* BaCaPb in Pnma, at 1 GPa: r²SCAN longest Ba bond length in the first coordination shell 4.617 Å, relative volume change -3.275 %
* ordered BaSn₀.₇₅Ge₂.₂₅ in Cm, uniaxially strained by -0.8% along [001]: r²SCAN longest Ba bond length in the first coordination shell 4.291 Å, average strain perpendicular to the loading direction 0.228 %
* orthorhombic barium disilicide in Pnma, at 6 gigapascals: r²SCAN longest Ba bond length in the first coordination shell 3.558 Å, relative volume change -12.59 %
* Ba1 Cu2 In1 S1 Se3 in Cm, uniaxially strained by -1.5% along [010]: r²SCAN longest Ba bond length in the first coordination shell 3.401 Å, average strain perpendicular to the loading direction 0.645 %
* Ba1 O6 Sr1 Zr2 in Amm2, (100)-plane biaxial strain: +1%: GGA-PBEsol longest Ba bond length in the first coordination shell 3.084 Å, strain perpendicular to the (100) plane -0.536 %
* monoclinic barium bismuthate in C2/m, (001)-plane biaxial strain: +1.5%: r²SCAN longest Ba bond length in the first coordination shell 2.860 Å, strain perpendicular to the (001) plane -1.360 %
* BaScAgSe3 in P21/m, +1.6% biaxial strain in the (001) plane: r²SCAN longest Ba bond length in the first coordination shell 3.409 Å, strain perpendicular to the (001) plane -1.183 %
* high-temperature barium metasilicate, (001)-plane biaxial strain: -2.4%: r²SCAN longest Ba bond length in the first coordination shell 3.004 Å, strain perpendicular to the (001) plane 2.297 %